{"formula": "CsICl6", "sg": "R-3", "case": "-4.5% biaxial strain in the (0001) plane", "xc": "DD-RSH-CAM", "calculated smallest direct gap [eV]": 4.381, "median energy of the optical transitions [eV]": 6.863}
{"formula": "La₂OsIrSi₄", "sg": "No. 38", "xc": "r2SCAN", "density of states within about 0.2 eV of the Fermi level [states/eV per atom]": 0.402}
{"formula": "GePb5C5Sn", "sg": "Pmm2", "xc": "SevenNet-l3i5 (machine-learned potential)", "remark": "without LO-TO splitting", "top optical phonon [cm-1]": 553}
{"formula": "Ta₂W₂Co", "sg": "No. 139", "xc": "PET-OMat-S (machine-learned potential)", "remark": "not the ground state", "shear modulus (Hill average) [GPa]": 77.76, "Young's modulus (Hill average) [GPa]": 210.1, "elastic constant C11 [GPa]": 345.4, "elastic constant C12 [GPa]": 193.0, "elastic constant C13 [GPa]": 174.3, "elastic constant C33 [GPa]": 337.4}
{"formula": "Zn₂Pb₃S₃Se₂", "sg": "No. 44", "xc": "HSE06", "calculated band gap [eV]": 0.6}
{"formula": "Ru₅CoNi₂", "sg": "No. 139", "xc": "PET-OMat-S (machine-learned potential)", "shear modulus (Hill average) [GPa]": 129.2, "Young's modulus (Hill average) [GPa]": 330.8, "elastic constant C11 [GPa]": 432.1, "elastic constant C12 [GPa]": 133.1, "elastic constant C13 [GPa]": 191.7, "elastic constant C33 [GPa]": 361.5}
{"formula": "LiScHfCoCu₂Al₃", "sg": "No. 6", "xc": "BEEF-vdW", "volume [Å³/atom]": 16}
{"formula": "CrPt₄Ni₃", "sg": "No. 139", "case": "ε_[001] = -2.4%, uniaxial", "xc": "r2SCAN", "density of states within about 0.2 eV of the Fermi level [states/eV per atom]": 0.977, "spin polarisation near the Fermi level [%]": -36.88, "largest spin moment on one atom [μB]": 2.859}
{"formula": "C₈H₇BrO₂Ru", "sg": "No. 2", "xc": "r2SCAN+D3(BJ)", "lowest optical phonon at the zone centre (negative if imaginary) [cm⁻¹]": 35.14}
{"formula": "Ba2InGaO5", "sg": "Cm", "case": "-0.5% biaxial strain in the (001) plane", "xc": "PBEsol", "mean electron mass [m_e]": 0.32}
{"formula": "Rb₂SrSn₂S₄", "sg": "No. 12", "xc": "TM", "calculated smallest direct gap [eV]": 1.032}
{"formula": "YAl₅As₅Se", "sg": "No. 1", "xc": "PET-OMat-S (machine-learned potential)", "bulk modulus [GPa]": 74}